{"formula": "bare monoclinic HfO2(001)", "case": "ordered monolayer of the carboxylic acid C7H6O2 (R-COOH → RCOO* + H*, R = phenyl, H* on a surface anion)", "xc": "optB88-vdW on rev-vdW-DF2 geometries", "remark": "not checked against measurements; a small difference, which magnifies errors; at one density or more, includes a rearrangement of the surface", "ΔE_rxn per additional molecule for a coverage change from 2.53 to 3.79 nm⁻² (exothermic if negative) [eV]": -2.6}
{"formula": "adsorbate-free α-Al2O3(0001)", "case": "ordered monolayer of the thiol C12H23F3S (R-SH → RS* + H*, R = 12,12,12-trifluorododecyl, H* on a surface anion)", "xc": "r2SCAN+rVV10 on rev-vdW-DF2 geometries", "remark": "not checked against measurements; a small difference, which magnifies errors; at one density or more, includes a rearrangement of the surface; at one density or more, a surface atom has sunk, which raises the work function, and another form may be as low", "ΔE_rxn per additional molecule for a coverage change from 3.41 to 3.83 nm⁻² (exothermic if negative) [eV]": -2.2}
{"formula": "bare Cu(111)", "case": "ordered monolayer of the carboxylic acid C3H6O2 (R-COOH → RCOO* + ½ H2, R = ethyl)", "xc": "r2SCAN+rVV10 on rev-vdW-DF2 geometries", "remark": "not checked against measurements; a small difference, which magnifies errors", "ΔE_rxn per additional molecule for a coverage change from 3.64 to 4.55 nm⁻² (exothermic if negative) [eV]": -1.1, "ΔE_rxn per additional molecule for a coverage change from 4.55 to 5.21 nm⁻² (exothermic if negative) [eV]": -0.8}